Task: estimate the optB88-vdW//rev-vdW-DF2 result for cyclo[CCHCHCHCH]* → CHCHCHCHC* on Ni(111) (remark: not checked against measurements).
Answer: ΔEr (each adsorbed species calculated separately) -0.23 eV

Task: estimate the PBE0-D3(BJ)//ωB97X-D3(BJ) result for the O⁻ + RuCl4⁺ ion-pair channel of gas-phase RuOCl4 under electron impact (remark: not checked against measurements).
Answer: 0 K thermochemical threshold energy 11.21 eV